{"compound": "AuSb", "space_group": "Fm-3m", "method": "r2SCAN meta-GGA", "bare plasma frequency ω_pl [eV]": 9.98, "√⟨v_F²⟩ [×10⁵ m/s]": 13.8, "ρλ [×10⁻¹⁶ Ω m²]": 7.01}
{"compound": "V3FeRu4", "space_group": "R-3m", "method": "r2SCAN meta-GGA", "bare plasma frequency ω_pl [eV]": 3.27, "√⟨v_F²⟩ [×10⁵ m/s]": 2.65, "ρλ [×10⁻¹⁶ Ω m²]": 13.9, "min. plasma freq. [eV]": 3.11, "highest plasma frequency ω_p in any direction [eV]": 3.34, "best-axis ρλ [×10⁻¹⁶ Ω m²]": 13.2}
{"compound": "Ta2CAs", "space_group": "P63/mmc", "method": "r2SCAN meta-GGA", "bare plasma frequency ω_pl [eV]": 5.52, "√⟨v_F²⟩ [×10⁵ m/s]": 7.74, "ρλ [×10⁻¹⁶ Ω m²]": 12.8, "min. plasma freq. [eV]": 5.23, "highest plasma frequency ω_p in any direction [eV]": 6.07, "best-axis ρλ [×10⁻¹⁶ Ω m²]": 11.1}
{"compound": "Fe3Rh", "space_group": "P4/mmm", "method": "r2SCAN meta-GGA", "bare plasma frequency ω_pl [eV]": 5.30, "√⟨v_F²⟩ [×10⁵ m/s]": 6.64, "ρλ [×10⁻¹⁶ Ω m²]": 14.1, "min. plasma freq. [eV]": 5.17, "highest plasma frequency ω_p in any direction [eV]": 5.36, "best-axis ρλ [×10⁻¹⁶ Ω m²]": 13.5}
{"compound": "LaY2AlN", "space_group": "P4/mmm", "method": "r2SCAN meta-GGA", "bare plasma frequency ω_pl [eV]": 3.11, "√⟨v_F²⟩ [×10⁵ m/s]": 4.59, "ρλ [×10⁻¹⁶ Ω m²]": 23.5, "min. plasma freq. [eV]": 2.98, "highest plasma frequency ω_p in any direction [eV]": 3.17, "best-axis ρλ [×10⁻¹⁶ Ω m²]": 22.7}
{"compound": "Mg2Zn11", "space_group": "Pm-3", "method": "r2SCAN meta-GGA", "bare plasma frequency ω_pl [eV]": 4.14, "√⟨v_F²⟩ [×10⁵ m/s]": 6.88, "ρλ [×10⁻¹⁶ Ω m²]": 21.6}
{"compound": "LaYIr4Si4", "space_group": "P4/mmm", "method": "r2SCAN meta-GGA", "bare plasma frequency ω_pl [eV]": 4.00, "√⟨v_F²⟩ [×10⁵ m/s]": 5.62, "ρλ [×10⁻¹⁶ Ω m²]": 19.9, "min. plasma freq. [eV]": 3.51, "highest plasma frequency ω_p in any direction [eV]": 4.82, "best-axis ρλ [×10⁻¹⁶ Ω m²]": 15.7}
{"compound": "Cu3MnO6", "space_group": "Cmmm", "method": "r2SCAN+U", "bare plasma frequency ω_pl [eV]": 1.55, "√⟨v_F²⟩ [×10⁵ m/s]": 2.17, "ρλ [×10⁻¹⁶ Ω m²]": 47.6, "min. plasma freq. [eV]": 0.67, "highest plasma frequency ω_p in any direction [eV]": 2.05, "best-axis ρλ [×10⁻¹⁶ Ω m²]": 30.2}